{"compound": "MgZn2Se3", "space_group": "Cm", "method": "WC", "electron band mass [m₀]": 0.12}
{"compound": "Ga1 In1 O8 V2", "space_group": "C2/m", "method": "AM05", "electron band mass [m₀]": 2.61}
{"compound": "Cd4 S1 Se2 Te1", "space_group": "I-42m", "method": "DFT-PBEsol", "electron band mass [m₀]": 0.06}
{"compound": "Al4 N3 P1", "space_group": "Pm", "method": "TASK", "electron band mass [m₀]": 0.29}